First-principles data

* ZnO (P63mc) at a doping level of 2.6×10²¹ cm⁻³ (6.25% substitution of Zn by Ga), periodically repeated neutral dopants, lattice constants fixed at the undoped r2SCAN values, no SOC: HSE06 on r²SCAN geometries (remark: this method missed its lab check) theoretical change in the band gap on doping (between the host-like band edges) -0.404 eV
* zinc-blende SiC (3C, F-43m) containing 7.6×10²⁰ As atoms/cm³ in place of 1.56% of the C atoms, periodically repeated neutral dopants, lattice constants fixed at the undoped r2SCAN values, no SOC: HSE06 on r²SCAN geometries (remark: this method missed its lab check) theoretical change in the band gap on doping (between the host-like band edges) -0.121 eV
* SiGe:B (F-43m, [B] = 1.5×10²¹ cm⁻³, 6.25% of the Ge sublattice), non-SOC calculation, ordered alloy host at its undoped r2SCAN lattice constants, periodic neutral impurity array: TASK on r²SCAN geometries (remark: the same calculation in HSE06 missed its lab check) theoretical change in the band gap on doping (between the host-like band edges) -0.053 eV
* Si3Ge:B (P-4m2, [B] = 2.5×10²⁰ cm⁻³, 2.08% of Ge sites), non-SOC calculation, ordered alloy host at its undoped r2SCAN lattice constants, periodic neutral impurity array: LAK on r²SCAN geometries (remark: the same calculation in HSE06 missed its lab check) theoretical change in the band gap on doping (between the host-like band edges) -0.002 eV
* R3m InGaZnO4 with 11.1% of the In atoms replaced by Ti (1.4×10²¹ cm⁻³), crystalline, Ga and Zn in distinct layers, ordered neutral dopants, lattice constants fixed at pristine r2SCAN values, SOC neglected: DFT-r2SCAN (remark: the same calculation in HSE06 missed its lab check; its carriers are neither clearly free nor bound) theoretical change in the band gap on doping (between the host-like band edges) 0.081 eV
* Ti-substituted ZnO (P63mc, Zn-site dopant fraction 2.08%, dopant density 8.8×10²⁰ cm⁻³), periodically repeated neutral dopants, lattice constants fixed at the undoped r2SCAN values, no SOC: DFT-r2SCAN (remark: the same calculation in HSE06 missed its lab check) theoretical change in the band gap on doping (between the host-like band edges) -0.007 eV
* ZnO (P63mc) with Be on 2.78% of the Zn sites (1.2×10²¹ cm⁻³), periodic array of neutral dopants, at the undoped r2SCAN lattice, no spin-orbit coupling: DFT-r2SCAN (remark: the same calculation in HSE06 missed its lab check) theoretical change in the band gap on doping (between the host-like band edges) 0.057 eV
* Al-doped Ge (Fd-3m, 3.12 at.% substitutional Al, 1.4×10²¹ cm⁻³), neutral dopants on a regular lattice, r2SCAN cell of the dopant-free crystal, SOC off, L valley used for the CBM: DFT-r2SCAN (remark: the same calculation in HSE06 missed its lab check; the band edge that is followed isn't the host's outermost in this method) theoretical change in the band gap on doping (between the host-like band edges) 0.005 eV
* InGaZnO4 (R3m) with Al on 11.1% of the Ga sites (1.4×10²¹ cm⁻³), crystal with Ga and Zn in separate layers, periodic array of neutral dopants, at the undoped r2SCAN lattice, no spin-orbit coupling: LAK on r²SCAN geometries (remark: the same calculation in HSE06 missed its lab check) theoretical change in the band gap on doping (between the host-like band edges) 0.050 eV
* ZnO (P63mc) at a doping level of 2.6×10²¹ cm⁻³ (6.25% substitution of Zn by Y), periodically repeated neutral dopants, lattice constants fixed at the undoped r2SCAN values, no SOC: DFT-r2SCAN (remark: the same calculation in HSE06 missed its lab check) theoretical change in the band gap on doping (between the host-like band edges) 0.006 eV
* ZnO (P63mc) at a doping level of 1.2×10²¹ cm⁻³ (2.78% substitution of Zn by Mo), regular array of uncharged dopant atoms, r2SCAN-optimized cell of the undoped host, site point group 3m, spin-orbit effects omitted: HSE06 on r²SCAN geometries (remark: this method missed its lab check) theoretical change in the band gap on doping (between the host-like band edges) -0.226 eV
* diamond-structure Si (Fd-3m) in which N replaces 0.781% of the atoms (N_N = 3.9×10²⁰ cm⁻³), regular array of uncharged dopant atoms, r2SCAN-optimized cell of the undoped host, site point group 3m, spin-orbit effects omitted: LAK on r²SCAN geometries (remark: not checked against measurements; another form is close in energy, and other methods may prefer it; other states lie between the host-like edges) theoretical change in the band gap on doping (between the host-like band edges) -0.037 eV
* Se-doped GaAs (F-43m, 6.9×10²⁰ cm⁻³, 3.12% of As sites substituted), periodically repeated neutral dopants, lattice constants fixed at the undoped r2SCAN values, no SOC: TASK on r²SCAN geometries (remark: the same calculation in HSE06 missed its lab check) theoretical change in the band gap on doping (between the host-like band edges) -0.046 eV
* Sb-doped Si3Ge (P-4m2, 1.5×10²¹ cm⁻³, 12.5% of Ge sites substituted), non-SOC calculation, ordered alloy host at its undoped r2SCAN lattice constants, periodic neutral impurity array: DFT-r2SCAN (remark: the same calculation in HSE06 missed its lab check) theoretical change in the band gap on doping (between the host-like band edges) -0.123 eV
* ZnO (P63mc) at a doping level of 1.2×10²¹ cm⁻³ (2.78% substitution of Zn by Lu), periodically repeated neutral dopants, lattice constants fixed at the undoped r2SCAN values, no SOC: TASK on r²SCAN geometries (remark: the same calculation in HSE06 missed its lab check) theoretical change in the band gap on doping (between the host-like band edges) -0.017 eV
* Cd-doped InAs (F-43m, 5.6×10²⁰ cm⁻³, 3.12% of In sites substituted), non-SOC calculation, ordered array of charge-neutral dopants, undoped r2SCAN+rVV10 cell parameters: TASK on r²SCAN geometries (remark: the same calculation in HSE06 missed its lab check) theoretical change in the band gap on doping (between the host-like band edges) 0.000 eV
* Al-doped Si3Ge (P-4m2, 1.5×10²¹ cm⁻³, 4.17% of Si sites substituted), ordered alloy, periodic array of neutral dopants, site beside 2 Si and 2 Ge, at the undoped r2SCAN lattice, site symmetry mm2, no spin-orbit coupling: DFT-r2SCAN (remark: the same calculation in HSE06 missed its lab check; another form is close in energy, and other methods may prefer it) theoretical change in the band gap on doping (between the host-like band edges) -0.087 eV
* SiGe (F-43m) with B on 3.12% of the Si sites (7.3×10²⁰ cm⁻³), ordered alloy, periodic array of neutral dopants, at the undoped r2SCAN lattice, no spin-orbit coupling: LAK on r²SCAN geometries (remark: the same calculation in HSE06 missed its lab check) theoretical change in the band gap on doping (between the host-like band edges) -0.014 eV
* β-Ga2O3 (space group C2/m) doped with 3.2×10²¹ cm⁻³ Al (8.33% substitution on the Ga sublattice), neutral impurity under periodic boundary conditions, site surrounded by 6 O, site-symmetry group m (C_s), cell held at the undoped r2SCAN lattice, without spin-orbit coupling: LAK on r²SCAN geometries (remark: the same calculation in HSE06 missed its lab check; another form is close in energy, and other methods may prefer it) theoretical change in the band gap on doping (between the host-like band edges) 0.044 eV
* 3C-SiC (F-43m) containing 3.0×10²¹ cm⁻³ of substitutional Sb_C (6.25% of the C sublattice), periodically repeated neutral dopants, lattice constants fixed at the undoped r2SCAN values, no SOC: TASK on r²SCAN geometries (remark: the same calculation in HSE06 missed its lab check) theoretical change in the band gap on doping (between the host-like band edges) -0.982 eV
* InP:Te (F-43m, [Te] = 1.2×10²¹ cm⁻³, 6.25% of the P sublattice), non-SOC calculation, ordered array of charge-neutral dopants, undoped r2SCAN+rVV10 cell parameters: HSE06 on r²SCAN geometries (remark: this method missed its lab check) theoretical change in the band gap on doping (between the host-like band edges) -0.001 eV
* Si3Ge:Ga (P-4m2, [Ga] = 7.5×10²⁰ cm⁻³, 6.25% of Ge sites), non-SOC calculation, ordered alloy host at its undoped r2SCAN lattice constants, periodic neutral impurity array: TASK on r²SCAN geometries (remark: the same calculation in HSE06 missed its lab check) theoretical change in the band gap on doping (between the host-like band edges) -0.043 eV
* heavily Nb-doped In2O3 (Ia-3) with 3.12% substitution on the In sublattice (9.5×10²⁰ cm⁻³), neutral dopant in a periodic supercell, site coordinated by 6 O, undoped r2SCAN lattice parameters, site symmetry 2, without SOC: HSE06 on r²SCAN geometries (remark: this method missed its lab check; another form is close in energy, and other methods may prefer it; its carriers just fill a band of the ordered array, and might be free in a random alloy) theoretical change in the band gap on doping (between the host-like band edges) -0.095 eV
* 3C-SiC (F-43m) containing 1.5×10²¹ cm⁻³ of substitutional As_C (3.12% of the C sublattice), periodically repeated neutral dopants, lattice constants fixed at the undoped r2SCAN values, no SOC: DFT-r2SCAN (remark: the same calculation in HSE06 missed its lab check) theoretical change in the band gap on doping (between the host-like band edges) -0.157 eV
* diamond-structure Si (Fd-3m) in which Sn replaces 1.85% of the atoms (N_Sn = 9.2×10²⁰ cm⁻³), periodically repeated neutral dopants, lattice constants fixed at the undoped r2SCAN values, no SOC: LAK on r²SCAN geometries (remark: the same calculation in HSE06 missed its lab check) theoretical change in the band gap on doping (between the host-like band edges) -0.070 eV
* S-doped GaAs (F-43m, 6.9×10²⁰ cm⁻³, 3.12% of As sites substituted), periodically repeated neutral dopants, lattice constants fixed at the undoped r2SCAN values, no SOC: LAK on r²SCAN geometries (remark: the same calculation in HSE06 missed its lab check) theoretical change in the band gap on doping (between the host-like band edges) -0.121 eV
* Sn-doped Si3Ge (P-4m2, 1.5×10²¹ cm⁻³, 4.17% of Si sites substituted), ordered alloy, periodic array of neutral dopants, site beside 2 Si and 2 Ge, at the undoped r2SCAN lattice, site symmetry mm2, no spin-orbit coupling: TASK on r²SCAN geometries (remark: the same calculation in HSE06 missed its lab check; another form is close in energy, and other methods may prefer it) theoretical change in the band gap on doping (between the host-like band edges) -0.066 eV
* zinc-blende SiC (3C, F-43m) containing 4.5×10²⁰ As atoms/cm³ in place of 0.926% of the C atoms, periodically repeated neutral dopants, lattice constants fixed at the undoped r2SCAN values, no SOC: LAK on r²SCAN geometries (remark: the same calculation in HSE06 missed its lab check) theoretical change in the band gap on doping (between the host-like band edges) -0.066 eV
* InAs:Se (F-43m, [Se] = 1.1×10²¹ cm⁻³, 6.25% of the As sublattice), non-SOC calculation, ordered array of charge-neutral dopants, undoped r2SCAN+rVV10 cell parameters: TASK on r²SCAN geometries (remark: the same calculation in HSE06 missed its lab check) theoretical change in the band gap on doping (between the host-like band edges) -0.024 eV
* 3C-SiC (F-43m) with P on 3.7% of the C sites (1.8×10²¹ cm⁻³), periodic array of neutral dopants, at the undoped r2SCAN lattice, no spin-orbit coupling: HSE06 on r²SCAN geometries (remark: this method missed its lab check) theoretical change in the band gap on doping (between the host-like band edges) -0.206 eV
* InGaZnO4 (R3m) with Al on 25% of the In sites (3.1×10²¹ cm⁻³), crystal with Ga and Zn in separate layers, periodic array of neutral dopants, at the undoped r2SCAN lattice, no spin-orbit coupling: HSE06 on r²SCAN geometries (remark: this method missed its lab check) theoretical change in the band gap on doping (between the host-like band edges) 0.014 eV
* Cd-doped GaAs (F-43m, 8.1×10²⁰ cm⁻³, 3.7% of Ga sites substituted), periodically repeated neutral dopants, lattice constants fixed at the undoped r2SCAN values, no SOC: LAK on r²SCAN geometries (remark: the same calculation in HSE06 missed its lab check) theoretical change in the band gap on doping (between the host-like band edges) -0.118 eV